Computed values

MgCuAs (P63mc)
functional: DFT-PBEsol
formation energy per atom: -0.34 eV/atom

Ti3InAl4N8 (No. 156)
functional: DFT-r2SCAN
formation energy per atom: -1.29 eV/atom

Sr3Li2AuSn3 (No. 155)
functional: DFT-PBEsol
formation energy per atom: -0.62 eV/atom

GaAl2AsSb2 (I-4m2)
functional: PBEsol+D3(BJ)
remark: doubtful: it includes the strain energy of another functional's geometry
formation energy per atom: -0.12 eV/atom

HgZn3SeTe3 (No. 160)
functional: r2SCAN+SOC
remark: doubtful: it includes the strain energy of another functional's geometry
formation energy per atom: -0.50 eV/atom

Sc2SnN (No. 194)
functional: DFT-r2SCAN
formation energy per atom: -1.43 eV/atom

NiTa2Se6 (No. 12)
functional: HSE06+D3(BJ)
remark: doubtful: it includes the strain energy of another functional's geometry
formation energy per atom: -0.78 eV/atom

NbMo2S2Se4 (No. 8), freestanding sheet, 1L
functional: DFT-r2SCAN
remark: doubtful: it includes the strain energy of another functional's geometry
formation energy per atom: -0.88 eV/atom

RuCoCu (No. 164)
functional: SevenNet-0 (machine-learned potential)
formation energy per atom: 0.08 eV/atom

CSi7 (No. 12)
functional: DFT-HSE06
remark: doubtful: it includes the strain energy of another functional's geometry
formation energy per atom: 1.00 eV/atom

Ga5Al3Se7S (P3m1)
functional: PET-OMat-S+D3(BJ) (machine-learned potential)
formation energy per atom: -0.61 eV/atom

Hf3ZrPt4Pd8 (No. 139)
functional: DFT-r2SCAN
formation energy per atom: -0.99 eV/atom

Pd2AuSi4 (No. 166)
functional: rev-vdW-DF2
remark: doubtful: it includes the strain energy of another functional's geometry
formation energy per atom: -0.14 eV/atom

Nb2Ni7 (No. 12)
functional: DFT-HSE06
remark: doubtful: this method may have relaxed the cell to another structure than the given one
formation energy per atom: -0.13 eV/atom

SrY4In5 (P4/mmm)
functional: rev-vdW-DF2
remark: doubtful: it includes the strain energy of another functional's geometry
formation energy per atom: -0.51 eV/atom

Ba5Se2S2Te (Immm)
functional: DFT-HSE06
formation energy per atom: -2.22 eV/atom

K3Ag3SbAs (R3m)
functional: DFT-r2SCAN
formation energy per atom: -0.43 eV/atom

ZrTi3Nb2Sb2 (No. 107)
functional: N12
formation energy per atom: -0.43 eV/atom

In6AlP2As5 (No. 160)
functional: MACE-MPA-0 (machine-learned potential)
formation energy per atom: -0.26 eV/atom

CrPd3Au (C2/c)
functional: MACE-MPA-0 (machine-learned potential)
remark: not the ground state
formation energy per atom: -0.05 eV/atom

VSnO2 (No. 166)
functional: DFT-r2SCAN
formation energy per atom: -1.88 eV/atom

Y2PtTe (No. 166)
functional: rMS-RPBEl
remark: doubtful: it includes the strain energy of another functional's geometry
formation energy per atom: -1.28 eV/atom

Ag2SnSTe2 (No. 36)
functional: WC
remark: doubtful: it includes the strain energy of another functional's geometry
formation energy per atom: -0.08 eV/atom

SrZn2InGa (No. 107)
functional: DFT-HSE06
remark: doubtful: it includes the strain energy of another functional's geometry
formation energy per atom: -0.33 eV/atom